Calculated properties

| Formula | System | Functional | Remark | Result |
|---|---|---|---|---|
| C11b WSi2 with Cu substituted on W sites at the (112)[1-10] symmetric tilt grain boundary | most stable site, one solute atom per 0.82 nm² | DFT-r2SCAN | - | shortest Cu-Si distance from the solute 2.44 Å; shortest Cu-W distance from the solute 2.98 Å; Bader charge of the Cu solute -0.04 e; Voronoi volume of the Cu solute 14.1 Å³ |
| Cu substituting for Si at the Σ5 (310)[001] symmetric tilt grain boundary in fluorite NiSi2 | most stable site, one solute atom per 0.92 nm² | DFT-r2SCAN | - | shortest Cu-Si distance from the solute 2.43 Å; shortest Cu-Ni distance from the solute 2.45 Å; Bader charge of the Cu solute 0.05 e; Voronoi volume of the Cu solute 14.6 Å³ |
| Cu at the coincidence interface of Mo(110) with β-Si3N4(0001) | most stable site, one solute atom per 1.05 nm², matched at 15:2 surface cells, rotated by 19.5°, Si3N4 strained by 3.6% and 1.5% | DFT-r2SCAN | an idealized interface, with no sites tried inside the Si3N4 | shortest Cu-Si distance from the solute 2.31 Å; shortest Cu-Mo distance from the solute 2.60 Å; shortest Cu-N distance from the solute 3.15 Å; Bader charge of the Cu solute -0.53 e; Hirshfeld magnetic moment of the Cu solute 0.00 μB; Voronoi volume of the Cu solute 15.2 Å³ |
| Cu substituting for Si at the coincidence interface of tetragonal MoSi2(110) with Ti-terminated TiN(111) | most stable site, one solute atom per 0.71 nm², matched at 4:9 surface cells, rotated by 0.1°, TiN strained by 0.9% and 0.6% | DFT-r2SCAN | an idealized interface, with no sites tried inside the TiN | shortest Cu-Si distance from the solute 2.46 Å; shortest Cu-Ti distance from the solute 2.62 Å; shortest Cu-Mo distance from the solute 2.67 Å; Bader charge of the Cu solute -0.45 e; Hirshfeld magnetic moment of the Cu solute 0.00 μB; Voronoi volume of the Cu solute 14.0 Å³ |